Co3NiSi4Ta2 (C222) by WC => density of states within about 0.2 eV of the Fermi energy 0.619 states/eV per atom
CmPt2 (Fd-3m), -0.5% uniaxial deformation along [111] by DFT-HSE06 => density of states within about 0.2 eV of the Fermi energy 0.310 states/eV per atom, spin polarization P close to the Fermi level 27.80 %, maximum local spin moment 6.927 μ_B
MnP-type tungsten phosphide (Pnma) by MS1 => density of states within about 0.2 eV of the Fermi energy 0.366 states/eV per atom
Co2Pt (Cmcm), -2.4% uniaxial deformation along [100] by DFT (LDA) => density of states within about 0.2 eV of the Fermi energy 0.800 states/eV per atom, spin polarization P close to the Fermi level -55.43 %, maximum local spin moment 1.711 μ_B, magnetocrystalline anisotropy energy (positive for an easy axis) 0.398 meV atom⁻¹, magnetocrystalline anisotropy energy per unit volume (positive values favor an easy axis) 5.446 MJ/m³, orbital contribution to the magnetic moment of the most magnetic element 0.046 μ_B
HfPd4Pt2Zr (P4/mmm), +0.8% (110) biaxial strain by AM05 (remark: doubtful: the average over energy may be far from the value at the Fermi level itself, and can even change the other way) => density of states within about 0.2 eV of the Fermi energy 0.299 states/eV per atom
Br6Ta2Zn (C2/m) by SOGGA => density of states within about 0.2 eV of the Fermi energy 0.269 states/eV per atom
AlRh2Ta (P4/mmm), under uniaxial strain of -3% in the [110] direction, other dimensions fixed by optB88-vdW => density of states within about 0.2 eV of the Fermi energy 0.484 states/eV per atom, ⟨vF⟩ 6.187 10⁵ m/s
Mo2Si2V (P4/mbm) by DFT-PBEsol => density of states within about 0.2 eV of the Fermi energy 0.826 states/eV per atom
In4Ni3Sn (P4mm), under uniaxial strain of +2.25% in the [110] direction, other dimensions fixed by DFT-PBEsol (remark: doubtful) => density of states within about 0.2 eV of the Fermi energy 0.484 states/eV per atom
RbAg3I6 (Cmmm) by MS-PBEl => density of states within about 0.2 eV of the Fermi energy 0.333 states/eV per atom
Fe4MnV (F-43m) by optB88-vdW (remark: doubtful) => density of states within about 0.2 eV of the Fermi energy 0.882 states/eV per atom, spin polarization P close to the Fermi level -19.91 %, maximum local spin moment 3.548 μ_B
Ca2O4Rh (I4/mmm) by DFT-HSE06 => density of states within about 0.2 eV of the Fermi energy 0.101 states/eV per atom, spin polarization P close to the Fermi level -100 %, maximum local spin moment 0.620 μ_B
C4MoSi2Ta (P3m1), at 2 GPa by DFT-PBEsol => density of states within about 0.2 eV of the Fermi energy 0.394 states/eV per atom
AsSc6Sn2 (P-62m) by r2SCAN+SOC => density of states within about 0.2 eV of the Fermi energy 1.126 states/eV per atom
N2TeU2 (I4/mmm), +1.8% shear deformation between [100] and [001] by DFT (LDA) => density of states within about 0.2 eV of the Fermi energy 1.699 states/eV per atom, spin polarization P close to the Fermi level 94.23 %, maximum local spin moment 1.453 μ_B
CeSF (cerium fluorosulfide) (P63/mmc) by DFT-PBEsol (remark: doubtful) => density of states within about 0.2 eV of the Fermi energy 3.595 states/eV per atom
As3Mo2 (C2/m) by rMS-RPBEl => density of states within about 0.2 eV of the Fermi energy 0.392 states/eV per atom
Al2La4O (I4/mmm), +1.2% shear deformation between [110] and [001] by SG4 => density of states within about 0.2 eV of the Fermi energy 0.904 states/eV per atom
MgPtRh6 (C2/m), at 7.5 GPa by rMS-RPBEl => density of states within about 0.2 eV of the Fermi energy 1.045 states/eV per atom
LiNbPt2 (P4/mmm) by TM => density of states within about 0.2 eV of the Fermi energy 0.589 states/eV per atom, ⟨vF⟩ 5.773 10⁵ m/s
ScHfN (P-6m2), at 10 GPa by TPSS => density of states within about 0.2 eV of the Fermi energy 0.361 states/eV per atom
Mn2N (dimanganese nitride) (P-31m), 120° spin structure by DFT-r2SCAN => density of states within about 0.2 eV of the Fermi energy 0.476 states/eV per atom, maximum local spin moment 3.036 μ_B [observed: Mn2N (ξ-Fe2N type, Pbcn): ordered moment = 1.4 μB (for Mn, 230 K, neutron diffraction)]
Au4Mg3Mn (I4/mmm), +0.75% (001) biaxial strain by DFT-r2SCAN => density of states within about 0.2 eV of the Fermi energy 0.296 states/eV per atom, spin polarization P close to the Fermi level -6.56 %, maximum local spin moment 4.190 μ_B, E(ε) − E(0) 0.393 meV atom⁻¹, mean in-plane stress σ∥ (positive = tensile) 0.209 GPa
TaNbC2 (P-6m2), at 20 GPa by DFT (LDA) => density of states within about 0.2 eV of the Fermi energy 0.388 states/eV per atom, ⟨vF⟩ 4.652 10⁵ m/s